Computed values

polar o-phase (Pca21) HfO2 (111) film with 6 layers of metal ions and vacuum on both sides, polar axis c, with 1 × (OH⁻ added on the positive face and H⁺ added on the negative face), doped with 1 Al for Hf and 1 interstitial H per 45 Å² cell, dopants in the outermost cation layer at the polarization's negative face | one-shot HSE06 on r²SCAN+rVV10 orbitals and geometries (remark: not checked against measurements; includes a lasting rearrangement of the host) | solution energy (taking up corundum and H2O and giving off monoclinic HfO2): -0.182 eV per Al